At the ωB97M-V//ωB97X-D3(BJ) level, the gas-phase ligand exchange Ti(N(CH3)2)4 + SiH2I2 → Ti(N(CH3)2)3I + SiH2IN(CH3)2 shows a quantum tunnelling correction factor at 100 °C from the Eckart model for the highest transition state of 1, a quantum tunnelling correction factor at 200 °C from the Eckart model for the highest transition state of 1, a quantum tunnelling correction factor at 300 °C from the Eckart model for the highest transition state of 1 and a quantum tunnelling correction factor at 400 °C from the Eckart model for the highest transition state of 1.

According to DFT (PBEsol), an individual gold atom adsorbed on the (110) surface of copper under an equibiaxial compressive strain of 1.5% (remark: the same calculation in r2SCAN+rVV10 missed its lab check on metal adatoms) has an energy of adsorption from the free atom (negative for stable adsorption) of -3.880 eV.

According to RPBE at r2SCAN's lattice, C on O's site next to Si on Zr's site in monoclinic ZrO2 [P21/c] (charge +3, at a 3-fold site of O, C1 symmetry, local vibrational mode: the 2nd highest of 3, mainly a stretch of O-C) (remark: its lab check passed, but had no case like this) has a wave number within the harmonic approximation of 1068 cm-1.

At the r2SCAN+rVV10 level, the etch step (*AsCl)(*Cl)GaCl2 → the surface without it + GaCl3(g) (GaCl3 leaving; once the site has reacted with 3 Cl2) on clean GaAs(110) (1.35 nm² surface cell) (remark: not checked against measurements; no saddle was found) shows a reaction barrier height of 1.10 eV and a max(E_later − E_earlier) over all pairs of states on the reaction pathway, desorption included of 1.10 eV.

According to optB86b-vdW on r2SCAN geometries, V on Ti's site in TiB2 [P6/mmm] (rich limits set by the pure elements or spontaneous vacancies, ignoring other compounds) (remark: not checked against measurements; may not be converged with the cell's size) has a V impurity formation energy in the Ti-rich limit, referenced to bulk V of 1.05 eV and a V impurity formation energy in the B-rich limit, referenced to bulk V of -2.24 eV.

At the HSE06 hybrid DFT level, a C dangling bond (backed by three C, a C on a Si site of the top layer) with added NH2 near the interface of SiO2 on the polar faces of 4H-SiC (model 4) (depth 1.1 Å in the 4H-SiC, SiO2 on Si-face (0001), interface 1) (remark: one site in one model; the site was built around H, so may be tight; a lower structure may be missing; its depth differs with its charge; not checked against measurements) shows a passivation reaction energy (negative if exothermic) exchanging atoms with N2 molecules and H2 molecules (Fermi level at mid-gap of 4H-SiC) of -1.71 eV and a passivation energy using NH3, liberating 1/2 H2, negative when exothermic, with E_F at gap centre of 4H-SiC of -0.60 eV.

At the RPBE//r2SCAN+rVV10 level, the reaction O-H* + ZrCl4 → O-ZrCl3* + HCl (first ligand exchange) on monoclinic HfO2(-111) ALD starting surface with 2.3 terminal hydroxyls and 2.3 bridging hydroxyls (OH) per nm² (1.31 nm² surface cell) (remark: not checked against measurements; other bonds change too) shows a ΔE_ads before reaction (negative if bound) of -0.48 eV.

According to rev-vdW-DF2//r2SCAN+rVV10, the reaction H(surface) + HCl(g) → Cl(surface) + H2(g) on Ge(110):H (one H per top Ge atom) after 6.6 nm⁻² of the H is displaced by Cl (1.36 nm² surface cell) (remark: r2SCAN+rVV10 missed its lab check on metals) has a mean reaction energy between zero coverage and this coverage of -0.59 eV and an interval-averaged reaction energy (coverage from 4.4/nm² to the current coverage) of -0.35 eV.

According to optB88-vdW on rev-vdW-DF2 geometries, an ordered monolayer of the sulfonic acid C6H6O3S (R-SO3H → RSO3* + H*, R = phenyl, H* on a surface anion) on bare rutile SnO2(110) (remark: not checked against measurements; sensitive to the slab's thickness; a small difference, which magnifies errors; at one density or more, not every molecule is bonded to the surface) has a reaction energy per additional molecule as coverage goes from 3.11 to 4.66 nm⁻² (negative if favourable) of -1.1 eV.

According to HSE06 hybrid DFT, Mo on C's site in C [Fd-3m] (in its lowest form at each charge) has a relaxation volume ΔV_rel of the 0 charge state of 14.1 Å^3, a dE_f/dε for biaxial strain in the (001) plane, tension positive, q = 0 of -727 meV/% and a formation energy change per unit tensile strain under [110] uniaxial stress, defect charge 0 of -360 meV/%.

According to binary-encounter-Bethe (BEB) theory on G0W0 levels//ωB97X-D3(BJ), gaseous GaCl(OH2) (name: aquachlorogallium) (remark: not checked against measurements) has a Maxwellian-averaged ionization rate coefficient at an electron temperature of 2 eV of 3.7e-16 m³/s, a Maxwellian-averaged ionization rate coefficient at an electron temperature of 3 eV of 2.7e-15 m³/s, a Maxwellian-averaged ionization rate coefficient at an electron temperature of 5 eV of 1.6e-14 m³/s and a Maxwellian-averaged ionization rate coefficient at an electron temperature of 10 eV of 7.4e-14 m³/s.

According to ωB97M-V/SMD//B3LYP-D4, the second transition state in the aqueous cleavage of the Si-C bond of SiF3-CH2CH2SiH3 (a cluster model of SiC or SiCO) by OH⁻ (3 further explicit waters, etchant at 1 mol/L, associative path; at this point: Si-O forms, Si-C breaks and H transfer) has a WBI(Si–C_leaving) of 0.34, a net atomic charge of the silicon centre from intrinsic atomic orbitals of 1.93 e, a net atomic charge of the leaving C from IAO population analysis of -0.70 e and a forming-bond Si–O Wiberg index of 0.41.

At the PBEsol ΔSCF on r2SCAN+rVV10 geometries level, a C atom (bonded to 3 H and C) of intact adsorbed EtSH on bare Ta(110) (coverage 0.81 per nm²) (remark: its lab check passed, but had no case like this; at best metastable, as a reacted form is lower; a charge-transfer final state, so the main line may lie higher) shows a BE(C 1s) relative to the Fermi edge with single-line experimental calibration of 285.14 eV.

According to PBEsol on HSE06 geometries, Ge on Al's site next to Zn on Al's site in α-Al2O3 [R-3c] (charge +1, spin 1/2, about C1 symmetry, nucleus: O with 3 Al at 1.85 to 1.95 Å and 1 Zn at 1.93 Å, 2.7 Å from the atom with the most spin) has an isotropic ¹⁷O HFCC of -14.2 MHz, a ¹⁷O dipolar hyperfine coupling T (A∥ = a_iso + 2T) of -21.5 MHz, an electric quadrupole interaction constant eQV_zz/h of O-17 of -3.46 MHz and an atomic spin population (Voronoi partitioning) of 0.131 electrons.

At the PBE0-D3(BJ)//ωB97X-D3(BJ) level, the entrance-channel complex of the gas-phase Al(CH3)ClF + HF → AlClF2 + CH4 protolysis (spin multiplicity 1) (remark: not checked against measurements) shows an enthalpy minus the summed enthalpies of the isolated reactants, all at 298 K of -51.2 kJ/mol.

At the RPBE//rev-vdW-DF2 level, the reaction cyclo[C(O)CCH2CH2CHCCH2CH2]* + O* → cyclo[C(O)CCHCH2CHCCH2CH2]* + OH* on Pt(111) (remark: not checked against measurements) shows a reaction energy E_rxn, non-interacting separate adsorbates of -0.46 eV.

According to r2SCAN on HSE06 geometries, the Zr_La-V_O complex in hexagonal lanthanum sesquioxide [P-3m1] (charge +2, spin 1/2, on the O site with 4 La at a mean 2.39 Å, about C3v symmetry, nucleus: La with 7 O at 2.35 to 2.79 Å, 3.72 Å from the atom with the most spin) (remark: hardly checked against measurements for such a metal; the orbital term is left out, and may be large; the isotropic part lacks core polarization) has a ¹³⁹La isotropic hyperfine coupling constant of 32.7 MHz and an anisotropic HF constant b of ¹³⁹La (defined by A∥ = a + 2b) of 3.55 MHz.

At the r2SCAN+rVV10 level, a single Ag adatom on 1.5% biaxially tensile-strained Mo(110) shows a d(ad–Mo), shortest, most stable site of 2.74 Å, a height above the topmost atom of the clean surface at the most stable adsorption site of 2.17 Å, a Bader charge at the lowest-energy site of -0.27 e and an adatom local spin magnetic moment, magnitude, by Hirshfeld analysis at the energetically most favourable site of 0.00 Bohr magnetons.

At the DFT (PBEsol) level, germanium at the coincidence-lattice interface of molybdenum (110) with the tantalum-terminated (0001) face of WC-type TaN (solute coverage 1 atom per 1.05 nm², 15:14 coincidence cell, 0.4° rotation, TaN strained 1.4% and -0.7%) (remark: not checked against measurements; an idealized interface, with no sites tried inside the TaN) shows a segregation energy at the preferred site with respect to the substitutional position in bulk Mo (negative = exothermic) of -0.43 eV.

According to HSE06 hybrid DFT, Cl on C's site next to Ga on Si's site in 4H-SiC [P63mc] (4H polytype, charge +1, spin 1/2, on the hexagonal site of C and the hexagonal site of Si, about Cs symmetry, nucleus: Si with 4 C at 1.87 to 1.90 Å, 3.15 Å from the atom with the most spin, mean of 2 alike) (remark: the isotropic part lacks core polarization) has a ²⁹Si principal hyperfine coupling constant (smallest in magnitude) of -21.1 MHz, a ²⁹Si principal hyperfine coupling constant (intermediate in magnitude) of -21.3 MHz and a ²⁹Si principal hyperfine coupling constant of largest magnitude of -25.4 MHz.

At the TASK on r2SCAN+rVV10 geometries level, 2H-WS2 (P63/mmc) with Sb on 2.08% of the S sites (7.7×10²⁰ cm⁻³) (bulk layered crystal, periodic array of neutral dopants, at the undoped r2SCAN+rVV10 lattice, no spin-orbit coupling) (remark: not checked against measurements) shows a dopant-induced VB edge shift (host-core reference) of 0.087 eV, an unfolded weight at the valence band edge E_v of 96 %, an atom-projected weight of Sb at the valence band edge E_V of 2.3 %, a doping-induced conduction band edge shift (aligned at the host cores) of -0.001 eV, a Bloch spectral weight of the CB edge of 95 % and a Sb character of the CBM of 0.6 %.

According to HSE06 hybrid DFT, interstitial H near the interface of Si3N4 on the polar faces of Al0.25Ga0.75N (in a-Si3N4, 0.1 Å from the Si3N4/Al0.25Ga0.75N(000-1) interface (N face, interface 2), bound to 1 N for q = +1 and 1 Si for q = -1) (remark: one site in one model; the H stays a proton, with its electrons on the stack's own atoms; this method missed its lab check) has an isotropic 29Si hyperfine parameter at the most spin-polarized atom in charge state 0 of -526.7 MHz.

At the HISS level, interstitial oxygen near the interface between amorphous Al2O3 and the underlying amorphous SiO2 (amorphous Al2O3 layer, 5.5 Å away from interface 2, bonded to 1 oxygen when the charge is +2 and to 2 aluminum when it is -2) (remark: one site in one model; shallow levels aren't counted; includes a wider rearrangement of the stack; the defect moves or rebonds away from this site; its depth differs with its charge) shows a lowest-formation-energy charge state with the Fermi level at the valence band edge of amorphous Al2O3 of 2 e and a stable charge state with the Fermi level at the conduction band minimum of a-Al2O3 of -2 e.

At the DFT (PBEsol) level, BaO in the rock-salt structure with Mg occupying 1 of the 16 Ba sites in the cell (R3m, stress-free, axes a_pc ≤ b_pc ≤ c_pc) (remark: not checked against measurements) shows a lattice parameter a of 5.464 Å, a unit cell parameter b of 5.464 Å, a cell length c of 5.464 Å, a volume per f.u. of 40.77 Å^3 and a largest deviation of α, β or γ from 90° of 0.3 °.